Calculated properties

r²SCAN+rVV10 predicts that a neutral Zn vacancy in Cu2ZnSnTe3Se (Cm) (Zn-rich) has a formation enthalpy of 1.40 eV.
r²SCAN+rVV10 gives a neutral Te vacancy in LiBa4BiTe3 (Pbcm) (Te-rich) a formation enthalpy of 4.55 eV.
DFT-r2SCAN predicts that a neutral vacancy on the silver sublattice in Ag<sub>3</sub>TiCl<sub>6</sub> (P-31c) (Ag-rich growth conditions) has a formation enthalpy of -0.18 eV.
r²SCAN+U predicts that a neutral vacancy on the oxygen sublattice in Hg<sub>4</sub>Ti<sub>6</sub>Ta<sub>4</sub>O<sub>25</sub> (C2) (O-rich growth conditions) has a formation enthalpy of 0.94 eV.
DFT-r2SCAN predicts that a neutral vacancy on the oxygen sublattice in TlAg<sub>3</sub>Al<sub>4</sub>O<sub>12</sub> (Im-3) (O-rich growth conditions) has a formation enthalpy of 2.39 eV.
DFT-PBEsol predicts that a neutral vacancy on the nitrogen sublattice in LaHf<sub>6</sub>N<sub>9</sub> (P-31m) (N-rich growth conditions) has a formation enthalpy of 3.27 eV.
DFT-r2SCAN predicts that a neutral Zn vacancy in Zn19S18 (P3m1) (Zn-rich) has a formation enthalpy of -0.45 eV.
DFT-r2SCAN predicts that a neutral vacancy on the oxygen sublattice in Pd<sub>2</sub>VO<sub>6</sub> (P4<sub>2</sub>/mnm) (O-rich growth conditions) has a formation enthalpy of 1.37 eV.
DFT-r2SCAN predicts that a neutral vacancy on the indium sublattice in Na<sub>4</sub>PbMgIn<sub>2</sub>Se<sub>2</sub>S<sub>6</sub> (P2/m) (In-rich growth conditions) has a formation enthalpy of 4.35 eV.
r²SCAN+rVV10 predicts that a neutral vacancy on the sulfur sublattice in La<sub>3</sub>BiO<sub>2</sub>S<sub>4</sub> (P2<sub>1</sub>/m) (S-rich growth conditions) has a formation enthalpy of 2.40 eV.
r²SCAN+rVV10 predicts that a neutral vacancy on the tellurium sublattice in CuGeAsTe (R3m) (Te-rich growth conditions) has a formation enthalpy of 1.74 eV.
DFT-r2SCAN predicts that a neutral vacancy on the nitrogen sublattice in Zr<sub>8</sub>O<sub>3</sub>N (C2/m) (N-rich growth conditions) has a formation enthalpy of 4.01 eV.
DFT-PBEsol predicts that a neutral Ca vacancy in CaRh3Zn2 (P6/mmm) (Ca-rich) has a formation enthalpy of 4.45 eV.
DFT-r2SCAN predicts that a neutral vacancy on the nickel sublattice in Fe<sub>4</sub>Ni<sub>3</sub>Pt<sub>2</sub> (I4/mmm) (Ni-rich growth conditions) has a formation enthalpy of 1.80 eV.
DFT-r2SCAN predicts that a neutral vacancy on the oxygen sublattice in SrLa<sub>3</sub>Cr<sub>2</sub>Ru<sub>2</sub>O<sub>12</sub> (Pmc2<sub>1</sub>) (O-rich growth conditions) has a formation enthalpy of 3.84 eV.
r²SCAN+rVV10 predicts that a neutral vacancy on the indium sublattice in ordered In<sub>0.5</sub>Al<sub>0.5</sub>Sb (P-4m2) (In-rich growth conditions) has a formation enthalpy of 2.81 eV.
DFT-r2SCAN predicts that a neutral vacancy on the molybdenum sublattice in YMoS<sub>3</sub> (R-3) (Mo-rich growth conditions) has a formation enthalpy of 1.40 eV.
DFT-r2SCAN predicts that a neutral vacancy on the silicon sublattice in Si<sub>2</sub>As<sub>2</sub>H<sub>7</sub> (P-1) (Si-rich growth conditions) has a formation enthalpy of 0.26 eV.
DFT-r2SCAN predicts that a neutral vacancy on the oxygen sublattice in InPaO<sub>4</sub> (I4<sub>1</sub>/a) (O-rich growth conditions) has a formation enthalpy of 4.25 eV.
DFT-r2SCAN gives a neutral vacancy on the oxygen sublattice in monoclinic strontium metaniobate (O-rich growth conditions) a formation enthalpy of 5.83 eV.
DFT-r2SCAN predicts that a neutral N vacancy in Sr21B6N20 (P1) (N-rich) has a formation enthalpy of 0.50 eV.
DFT-r2SCAN gives a neutral vacancy on the silicon sublattice in ordered Sn<sub>0.25</sub>Ge<sub>0.5</sub>Si<sub>0.25</sub> (I-42d) (Si-rich growth conditions) a formation enthalpy of 2.74 eV.
DFT-r2SCAN gives a neutral vacancy on the iron sublattice in FeAl<sub>2</sub>Si (P6<sub>3</sub>/mmc) (Fe-rich growth conditions) a formation enthalpy of 2.76 eV.
DFT-r2SCAN gives a neutral N vacancy in HfTi3N4 (Cmmm) (N-rich) a formation enthalpy of 3.03 eV.